DFT results

[PET-OMat-S (machine-learned potential)] BAl3SbAs3 (P3m1, #156): lowest zone-centre optic mode frequency (negative when imaginary) = 44.49 cm⁻¹
[PET-OMat-S+D3(BJ) (machine-learned potential)] C6H2Cl2O4 (P21/c), at 3 GPa: lowest zone-centre optic mode frequency (negative when imaginary) = 78.88 cm⁻¹
[PET-OMat-S (machine-learned potential)] Ru5Ni2Si2Ge2 (P3m1, #156): lowest zone-centre optic mode frequency (negative when imaginary) = 64.17 cm⁻¹
[optB88-vdW] CdAlBr5 (Immm): lowest zone-centre optic mode frequency (negative when imaginary) = -57.29 cm⁻¹
[DFT-PBEsol] LiScZr2O6 (R3, #146): lowest zone-centre optic mode frequency (negative when imaginary) = 162.6 cm⁻¹, average high-frequency dielectric constant = 4.723, mean long-wavelength refractive index = 2.173, double refraction (ne − no) = -0.057
[PET-MAD-S 1.6 (machine-learned potential)] Ba3NaTa4Ir4 (I4mm): lowest zone-centre optic mode frequency (negative when imaginary) = 55.08 cm⁻¹
[DFT-PBEsol] B6NAs5 (Pmm2, #25): lowest zone-centre optic mode frequency (negative when imaginary) = -312.1 cm⁻¹
[DFT-PBEsol] Ti7Ni6 (R-3m, #166): lowest zone-centre optic mode frequency (negative when imaginary) = 88.70 cm⁻¹
[PET-OMat-S (machine-learned potential)] Fe2ZnSn4 (R-3m, #166) (remark: not the ground state): lowest zone-centre optic mode frequency (negative when imaginary) = 60.73 cm⁻¹
[PET-OMAD-S (machine-learned potential)] GeAs2S2Te2 (Imm2, #44): lowest zone-centre optic mode frequency (negative when imaginary) = -135.9 cm⁻¹
[DFT-PBEsol] YPt2Ge2 (P4/nmm, #129), P = 6 GPa: lowest zone-centre optic mode frequency (negative when imaginary) = 55.53 cm⁻¹
[MACE-MPA-0+D3(BJ) (machine-learned potential)] SrNiSO6 (P312): lowest zone-centre optic mode frequency (negative when imaginary) = 110.8 cm⁻¹
[HSE12s] MnNiS2O8 (P-3m1): lowest zone-centre optic mode frequency (negative when imaginary) = 12.10 cm⁻¹
[PET-MAD-S 1.6 (machine-learned potential)] In3Ga2Sb5 (C2/m, #12): lowest zone-centre optic mode frequency (negative when imaginary) = 47.63 cm⁻¹
[MACE-MPA-0 (machine-learned potential)] MgZrCoRh (P-42m, #111): lowest zone-centre optic mode frequency (negative when imaginary) = 106.9 cm⁻¹
[DFT (LDA)] AgInS2 (P3m1): lowest zone-centre optic mode frequency (negative when imaginary) = 30.51 cm⁻¹
[MACE-MPA-0+D3(BJ) (machine-learned potential)] Ag2HgSiSeTe3 (Cm, #8): lowest zone-centre optic mode frequency (negative when imaginary) = 17.95 cm⁻¹
[SevenNet-l3i5 (machine-learned potential)] Zr6IrSe2 (P-62m): lowest zone-centre optic mode frequency (negative when imaginary) = 41.65 cm⁻¹
[MACE-MPA-0 (machine-learned potential)] Mg3TaAu4 (P4/mmm, #123): lowest zone-centre optic mode frequency (negative when imaginary) = 42.89 cm⁻¹
[DFT-PBEsol] Zr2CoNiSb2 (P-4m2, #115): lowest zone-centre optic mode frequency (negative when imaginary) = 93.70 cm⁻¹
[vdW-DF-C09] In2CaGe (Fm-3m, #225): lowest zone-centre optic mode frequency (negative when imaginary) = 91.54 cm⁻¹
[MACE-MPA-0 (machine-learned potential)] SrAg3Al2 (P6/mmm, #191): lowest zone-centre optic mode frequency (negative when imaginary) = 44.76 cm⁻¹
[PET-MAD-S 1.6 (machine-learned potential)] HgMg7S6Se2 (P3m1, #156): lowest zone-centre optic mode frequency (negative when imaginary) = 22.61 cm⁻¹
[MACE-MPA-0 (machine-learned potential)] ScIn2S4 (Imma, #74): lowest zone-centre optic mode frequency (negative when imaginary) = 37.67 cm⁻¹